Simulation summary

Q: What does HSE06-D3(BJ)//r²SCAN+rVV10 give for the etch step (*Si)(*SiH)2Si(OH) + H2O(g) + H2O(g) → (*Si)(*SiH)Si(OH)2 + *SiH2 + H2O(g) (H2O breaking the Si-Si chain bond, with a second H2O as the proton's relay) on Si(110), with one H on each top Si atom (1.25 nm² cell) (remark: its k-points omit Γ, so the gap may be too wide)?
A: The calculated Eg of the thin slab before reaction, surface states included is 2.51 eV, the highest occupied level of the slab relative to the vacuum level before reaction is -5.63 eV, the E_LUMO (slab, before reaction, vs. vacuum) is -3.12 eV, the calculated HOMO–LUMO gap of the thin slab at the transition state, including surface states is 2.41 eV, the calculated thin-slab E_gap incl. surface states after reaction and desorption of any volatile product is 2.48 eV and the E_HOMO of the reacted slab (E_vac = 0, any gas product removed) is -5.43 eV.

Q: What does r²SCAN+rVV10 give for the etch step (*O)3Si(SH) + H2O(g) → (*O)2Si(OH)(SH) + *OH (H2O breaking the Si-O back bond) on α-cristobalite SiO2(101) with 4.9 single silanols per nm² (1.63 nm² cell)?
A: The calculated Eg of the thin slab before reaction, surface states included is 5.68 eV, the calculated HOMO–LUMO gap of the thin slab at the transition state, including surface states is 5.45 eV and the calculated thin-slab energy gap with the products still on the surface, taking surface states into account is 5.67 eV.

Q: What does HSE06-D3(BJ)//r²SCAN+rVV10 give for the etch step (*Ge)(*Si)Si(OH)2 + H2O(g) → (*Ge)Si(OH)3 + *SiH (H2O breaking the Si-Si back bond; once the site has reacted with 1 H2O) on hydrogen-passivated Si₀.₅Ge₀.₅(100)-2×1 surface with a single H bonded to every dimer atom (at the Si that starts bonded to O at 1.64, O at 1.65, Si at 2.36 and Ge at 2.41 Å, whose 2.36 Å bond breaks, 1.22 nm² cell) (remark: its k-points omit Γ, so the gap may be too wide; one random arrangement of the alloy)?
A: The calculated Eg of the thin slab before reaction, surface states included is 2.10 eV, the highest occupied level of the slab relative to the vacuum level before reaction is -5.20 eV, the E_LUMO (slab, before reaction, vs. vacuum) is -3.09 eV, the calculated HOMO–LUMO gap of the thin slab at the transition state, including surface states is 1.76 eV and the calculated thin-slab energy gap with the products still on the surface, taking surface states into account is 2.19 eV.

Q: What does r²SCAN+rVV10 give for the etch step (*N)2(*NH)Si(OH) + HF(g) + NH3(g) → (*N)(*NH)SiF(OH) + *NH + NH3(g) (HF breaking the Si-N back bond (to *N), with NH3 as the proton's relay) on β-Si3N4(0001) with 6.0 OH and 6.0 NH per nm² (1.50 nm² cell) (remark: one edge is a state of the slab's back; the saddle covers only a later part of the step; the surface is metastable, as it has a lower form)?
A: The calculated HOMO–LUMO gap of the thin slab at the transition state, including surface states is 4.64 eV.